Hf4CoNi (I422) | r2SCAN meta-GGA | largest atomic moment 0.82 μB | magnetisation 0.12 T | size of the spin polarisation at Fermi level 28 % | lead of parallel spins over the best other order 4 meV per magnetic atom
YAu2Be2 (I4/mmm), without spin polarization | GGA-PBE | volume 16.8 Å³ per atom
Ca2Ir2PtSi (C2/m) | r2SCAN meta-GGA | density 10.94 g/cm³ | energy above competing phases 54 meV/atom | states at Fermi level 0.42 per eV per atom
LiTiCl3 (R3c) | r²SCAN+U+rVV10 | magnetic moment 0.40 μB per atom